Al5In3P4As4 [P1, #1] | HSE06 (remark: doubtful: it includes the strain energy of another functional's geometry) | ΔE_mix vs. Cm In2PAs and Cm Al2PAs: 15.15 meV per atom